At the MGGAC level, Ir4Bi3AsS4 in R3 shows a directional harmonic mean hole mass ⟨1/mh*⟩⁻¹ of 0.443 m₀.
According to DFT-PBEsol, HgSb2S2Cl2 in No. 12 has a directional harmonic mean hole mass ⟨1/mh*⟩⁻¹ of 0.339 m₀, a shear modulus (VRH average) of 8.49 GPa, an aggregate Young's modulus Y (VRH) of 22.04 GPa, a maximum phonon frequency at Γ (simulation cell) of 294.7 cm⁻¹, a ν_VRH of 0.298 and an isotropic aggregate VP of 2.378 km s⁻¹.
At the DFT-PBEsol level, a 2D form of ZrSHCl in No. 160 (2 layers thick) shows a directional harmonic mean hole mass ⟨1/mh*⟩⁻¹ of 0.592 m₀.
At the DFT-PBEsol level, K2CuAgHf2S6 in No. 38 (remark: doubtful) shows a directional harmonic mean hole mass ⟨1/mh*⟩⁻¹ of 0.535 m₀.